Computed values

Q: What does PW91 give for the (11-20) surface plane of VSe (vanadium(II) selenide) in P63/mmc (3.6 Å thick) (remark: not the ground state)?
A: The work function Φ is 4.47 eV.

In experiments on the (110) surface of W (Im-3m), the work function is 5.25 eV (bcc, single crystal, (110) face, field emission retarding potential).
Task: estimate the revPBE result for the (110) surface plane of W (wolfram) (6.8 Å thick).
Answer: work function Φ 4.51 eV

Task: estimate the LDA result for Ni3Ga2Sb2(001) in C2/m (5.1 Å thick).
Answer: work function Φ 4.68 eV

Task: estimate the RPBE result for the (11-20) surface of TiNiSi4 in R-3m (7.3 Å film).
Answer: work function Φ 4.29 eV

Q: What does LDA give for the (001) surface of Ti3CN2 in I4/mmm (12.7 Å film)?
A: The work function Φ is 3.42 eV.

Q: What does PBE+D3(BJ) give for CrB-type calcium monosilicide(001) in Cmcm (7.7 Å thick)?
A: The work function Φ is 3.34 eV.

Q: What does PBE give for TiGeSi(110) in F222 (6.4 Å thick)?
A: The work function Φ is 4.59 eV.

Q: What does LDA give for TiNiS2(010) in Imm2 (16.9 Å thick)?
A: The work function Φ is 4.90 eV.

Task: estimate the PBE result for TaWMo(100) in I4mm (6.4 Å thick).
Answer: work function Φ 3.64 eV

Q: What does PBE give for rock salt lanthanum monoantimonide(001) in Fm-3m (13.1 Å thick)?
A: The work function Φ is 3.76 eV.

Task: estimate the PBE result for NbCoPb(110) in F-43m (6.3 Å thick).
Answer: work function Φ 3.96 eV

Q: What does PBE give for the (11-20) surface of anti-CdI2-type Ti2O in P-3m1 (6.0 Å film)?
A: The work function Φ is 3.16 eV.

Task: estimate the LDA result for a neutral vacant Se site in a sheet of GeSc2SeTe3 (28-atom simulation cell) (remark: doubtful).
Answer: work function Φ 4.79 eV

Q: What does PBE+D3(BJ) give for the (11-20) surface of Al2AsBi in R3m (6.4 Å film)?
A: The work function Φ is 4.71 eV.

Task: estimate the r2SCAN result for W2MoSi6(100) in C2/m (7.8 Å thick).
Answer: work function Φ 4.58 eV

Q: What does LDA give for the (001) surface of PdSn4 in Ccce (9.8 Å film)?
A: The work function Φ is 4.57 eV.

Task: estimate the r2SCAN result for ordered Zr0.2Ti0.8N(100) in C2/m (4.4 Å thick).
Answer: work function Φ 4.09 eV

Task: estimate the r2SCAN+rVV10 result for the (11-20) surface of IrCu in R-3m (8.0 Å film).
Answer: work function Φ 4.68 eV

Q: What does vdW-DF2 give for a two-dimensional (2D) nanosheet of MoReS4 in Pmma (1L nanosheet)?
A: The work function Φ is 4.68 eV.

Task: estimate the PBE result for Ge5C(100) in I-4m2 (7.5 Å thick hydrogen-passivated film).
Answer: work function Φ 3.84 eV

Task: estimate the PBE result for the (001) surface plane of LiNiO2 (lithium nickel dioxide) in I41/amd (8.3 Å thick).
Answer: work function Φ 4.90 eV

Q: What does PBEsol give for Zr2Ga(101) in I4/mcm (4.2 Å thick)?
A: The work function Φ is 3.91 eV.

Task: estimate the PBEsol result for GeSb2Se4(11-20) in R-3m (5.7 Å thick) (remark: doubtful: the cell's symmetry or starting geometry may have kept it from a lower structure).
Answer: work function Φ 5.11 eV

Q: What does LDA give for ordered PdGe0.5Si0.5(001) in P21/m (6.3 Å thick)?
A: The work function Φ is 4.61 eV.

Task: estimate the r2SCAN result for YScInN3(100) in Imm2 (8.4 Å thick).
Answer: work function Φ 3.69 eV

Q: What does PBE give for AlCu(10-10) in R-3m (6.4 Å thick)?
A: The work function Φ is 4.29 eV.

Task: estimate the LDA result for MgCdZn2O4(010) in Amm2 (7.9 Å thick).
Answer: work function Φ 5.79 eV

Task: estimate the PBEsol result for a slab cut parallel to the (001) plane of VC (vanadium(IV) carbide) (thickness: approx. 8 Å).
Answer: work function Φ 4.27 eV

Task: estimate the r2SCAN result for Zr5Te4(110) in I4/m (15.2 Å thick).
Answer: work function Φ 3.57 eV

Task: estimate the PBE result for Sc substituting for W in a sheet of WTe2 (1 in 12).
Answer: work function Φ 4.65 eV

Task: estimate the PBE result for the (001) surface of MnP-type PdSi in Pnma (15.2 Å film).
Answer: work function Φ 4.54 eV

Q: What does WC give for the (110) surface of TiVSi4 in F222 (8.1 Å film)?
A: The work function Φ is 3.99 eV.